## free-standing (101) slab of tetragonal (P42/nmc) ZrO2 with 6 cation layers, indexed on a 3.6 × 3.6 × 5.2 Å cell, with 2 H2O taken up on each face, doped with 1 Ge for Zr per 45 Å² cell, dopants in the outermost cation layer
PBEsol on r2SCAN+rVV10 geometries results
remark: the same calculation in r2SCAN+rVV10 missed its lab check
Ge dopant segregation energy referenced to the mid-film position, negative for favorable segregation: -0.516 eV per Ge